First-principles data

Crystal, Symmetry, System, Functional, E_vac − E_VBM [eV], observed
zinc-blende CdS, F-43m, "(110) surface, 12.5 Å film", PBE0@PBE, 7.0, "CdS (phase not stated): ionisation energy 6.7 eV (single crystal, (110) face, 1x1 surface)"
Cs2HF, R-3m, "(11-20) slab, 6.5 Å thin film", HSE06@PBE, 3.9, -